First-principles data

crystal & system & theory & remark & E(separated products) − E(separated reactants) [eV] \\
\hline
H-covered AlN(000-1) & reaction AlCl3(g) + H* → AlCl2* + HCl(g) (exchange with a surface group; the molecule's Cl atom bonds to the surface group's H atom, and the rest of the molecule stays on the surface) at a surface N atom, H on three top atoms in four, 1.00 nm² cell & rev-vdW-DF2//r2SCAN+rVV10 & not checked against measurements & -0.53 \\